DFT results

- Co4VNb (F-43m, no. 216): DFT (LDA) crystal density 9.27 g/cc, density of states at the Fermi level 1.80 per eV per atom
- Gd3CNH2 (R3m, no. 160): DFT-r2SCAN crystal density 8.03 g/cc, E_coh per atom 5.06 eV per atom, density of states at the Fermi level 0.06 per eV per atom
- AuYTl2Te3 (P21/m, no. 11): r²SCAN+rVV10 crystal density 8.17 g/cc, energy relative to competing phases 48 meV/atom, E_coh per atom 3.66 eV per atom
- HfK2Se3 (Cmc21, no. 36): DFT-PBE crystal density 4.09 g/cc, energy relative to competing phases -125 meV/atom, E_coh per atom 4.02 eV per atom
- NaAlVO4 (Cmc21): DFT-PBEsol crystal density 4.17 g/cc
- NaRhC2N2 (Cm, no. 8): DFT-r2SCAN crystal density 3.13 g/cc, E_coh per atom 5.37 eV per atom
- TlBa2SbO6 (R-3): DFT-r2SCAN crystal density 7.74 g/cc, energy relative to competing phases -46 meV/atom, E_coh per atom 4.69 eV per atom
- thallous nitrite (C2/c, no. 15): DFT-r2SCAN crystal density 5.05 g/cc, energy relative to competing phases 175 meV/atom, E_coh per atom 3.54 eV per atom; vs experiment: TlNO2 (Pm-3m): density = 5.7 g/cm³ (298 K)